First-principles data

## Nb₅Si₃ contact on Si (111)
r2SCAN with HSE06 band edges results
remark: this method failed its lab check
E_c − E_F at the interface: 0.34 eV
E_F − E_v at the interface: 0.78 eV

## Pm-3m NdZn(110) on P-62m SrAs(10-10)
r2SCAN+rVV10 with HSE06 band edges results
remark: this method failed a lab check: a barrier's change between two metals on one substrate; 4f levels left out
E_c − E_F at the interface: -0.01 eV
E_F − E_v at the interface: 0.58 eV

## 1L-PdS₂/Sb (0001) interface
r2SCAN+rVV10 with HSE06 band edges results
remark: this method failed a lab check: a barrier's change between two contacts, against spectra
E_c − E_F at the interface: 0.473 eV
E_F − E_v at the interface: 1.764 eV

## amorphous Ti0.7Zr0.3O2 on GaN
r2SCAN with hybrid band edges results
remark: a learned potential made the glass; this method failed a lab check: barrier for electrons
conduction-band offset ΔE_c (Ti₀.₇Zr₀.₃O₂ relative to GaN): 0.655 eV

## Pt2Si on Si(001), with segregated La
r2SCAN with HSE06 band edges results
remark: this method failed its lab check
E_c − E_F at the interface: 0.42 eV
E_F − E_v at the interface: 0.70 eV

## Er3Si5 on Si(111), with segregated As
r2SCAN with HSE06 band edges results
remark: this method failed its lab check; 4f levels left out
E_c − E_F at the interface: 0.15 eV
E_F − E_v at the interface: 0.97 eV

## Rh₂Ge contact on ZnO (0001)
r2SCAN with HSE06 band edges results
remark: this method failed its lab check
E_c − E_F at the interface: 0.41 eV
E_F − E_v at the interface: 2.09 eV

## YSn₃ contact on AlN (0001̄)
r2SCAN with HSE06 band edges results
remark: this method failed its lab check
E_c − E_F at the interface: 1.92 eV
E_F − E_v at the interface: 3.69 eV

## NbPt₂ contact on CdS (101̄0)
r2SCAN with HSE06 band edges results
remark: this method failed its lab check
E_c − E_F at the interface: 0.35 eV
E_F − E_v at the interface: 1.81 eV

## ZrSiO₄ (101) covered by Cr (110)
r2SCAN+rVV10 with HSE06 band edges results
E_c − E_F at the interface: 2.23 eV

## cubic AcH₂ (111) contact on rhombohedral MgTiO₃ (0001)
r2SCAN+rVV10 with HSE06 band edges results
remark: this method failed a lab check: a barrier's change between two metals on one substrate
E_c − E_F at the interface: 0.56 eV
E_F − E_v at the interface: 4.71 eV

## cubic Nb₃Pt (111) contact on rhombohedral YOF (0001)
r2SCAN+rVV10 with HSE06 band edges results
remark: this method failed a lab check: a barrier's change between two metals on one substrate
E_c − E_F at the interface: 2.23 eV
E_F − E_v at the interface: 4.43 eV

## V₃Pd contact on Ge (100)
r2SCAN with HSE06 band edges results
remark: this method failed its lab check
E_c − E_F at the interface: 0.56 eV
E_F − E_v at the interface: 0.10 eV

## Ge in place of Si at the interface of NiSi(101) on Si(111), 1.95×10¹⁴ per cm²
r2SCAN results
remark: an idealized interface; this method failed its lab check
electron barrier height: 0.39 eV
valence-band Schottky barrier: 0.39 eV

## Im-3m Mo(110) on Fm-3m ZrO2(111)
r2SCAN+rVV10 with HSE06 band edges results
remark: this method failed a lab check: a barrier's change between two metals on one substrate
E_c − E_F at the interface: 1.24 eV
E_F − E_v at the interface: 3.75 eV

## Y₃Si₅ contact on GaAs (100)
r2SCAN with HSE06 band edges results
remark: this method failed a lab check: a barrier's change between two contacts on one III–V crystal; this method failed a lab check: a barrier's change between two nitrides or other such compounds on Si or Ge
E_c − E_F at the interface: 0.38 eV
E_F − E_v at the interface: 0.85 eV

## oxygen interstitial at the TiSi(101)/Si(001) interface, sheet concentration of 1.69×10¹⁴ atoms/cm²
r2SCAN results
remark: another sort of site lies lower; an idealized interface; this method failed its lab check
electron barrier height: 0.37 eV
valence-band Schottky barrier: 0.41 eV

## SrMoO₄ (001) covered by Cu₃Au (111)
r2SCAN+rVV10 with HSE06 band edges results
E_c − E_F at the interface: 1.09 eV

## Ga in place of Si at the interface of NiSi(100) on Si(111), 1.3×10¹⁴ per cm²
HSE06 results
remark: an idealized interface; the same calculation in r2SCAN failed its lab check
electron barrier height: 0.54 eV
valence-band Schottky barrier: 0.61 eV

## C49 ZrSi₂ (001) contact on antifluorite Mg₂Si (111)
r2SCAN+rVV10 with HSE06 band edges results
remark: this method failed a lab check: a barrier's change between two metals on one substrate
E_c − E_F at the interface: 0.40 eV
E_F − E_v at the interface: 0.14 eV

## LiYF₄ (112) covered by Ag (111)
r2SCAN+rVV10 with HSE06 band edges results
E_c − E_F at the interface: 4.13 eV

## ScAl3 on GaAs(001)
r2SCAN with HSE06 band edges results
remark: this method failed its lab check
E_c − E_F at the interface: 0.56 eV
E_F − E_v at the interface: 0.66 eV

## Au2Bi on GaN(000-1)
r2SCAN with HSE06 band edges results
remark: this method failed its lab check
E_c − E_F at the interface: 1.27 eV
E_F − E_v at the interface: 1.88 eV

## quartz-type SiO₂ (0001) covered by Ru (0001)
r2SCAN+rVV10 with HSE06 band edges results
E_c − E_F at the interface: 2.87 eV

## TiNi contact on ZnTe (110)
r2SCAN with HSE06 band edges results
remark: this method failed its lab check
E_c − E_F at the interface: 0.77 eV
E_F − E_v at the interface: 1.19 eV

## tetragonal Nb₅Te₄ (110) contact on cubic Y₂O₃ (110)
r2SCAN+rVV10 with HSE06 band edges results
remark: this method failed a lab check: a barrier's change between two metals on one substrate
E_c − E_F at the interface: 2.06 eV
E_F − E_v at the interface: 3.62 eV

## antifluorite Rh₂P (100) contact on hexagonal BeO (101̄0)
r2SCAN+rVV10 with HSE06 band edges results
remark: this method failed a lab check: a barrier's change between two metals on one substrate
E_c − E_F at the interface: 5.12 eV
E_F − E_v at the interface: 4.47 eV

## Ge impurity on the Ga site at the Pt(311)/GaN(101̄0) interface, sheet concentration of 2.02×10¹⁴ atoms/cm²
r2SCAN results
remark: a lone dopant may differ; an idealized interface; this method failed its lab check on Si and Ge
electron barrier height: 1.08 eV
valence-band Schottky barrier: 1.28 eV

## α-FeSi₂ contact on Si (111), with segregated Mg
r2SCAN with HSE06 band edges results
remark: this method failed its lab check
E_c − E_F at the interface: 0.54 eV
E_F − E_v at the interface: 0.58 eV

## corundum-type Ga₂O₃ (112̄0) covered by Pd (111)
r2SCAN+rVV10 with HSE06 band edges results
E_c − E_F at the interface: 1.12 eV
experimental value: Pd on Ga2O3 (β): Schottky barrier for electrons 1.28 eV (single crystal, (010) face, 300 K, C-V)

## cubic LaPd₃ (100) contact on cubic TbNiSb (100)
r2SCAN+rVV10 with HSE06 band edges results
remark: this method failed a lab check: a barrier's change between two metals on one substrate; 4f levels left out
E_c − E_F at the interface: 0.26 eV
E_F − E_v at the interface: 0.19 eV

## tetragonal Zr₃Ge (110) contact on scheelite-type CaZnF₄ (001)
r2SCAN+rVV10 with HSE06 band edges results
remark: this method failed a lab check: a barrier's change between two metals on one substrate
E_c − E_F at the interface: 1.24 eV
E_F − E_v at the interface: 6.59 eV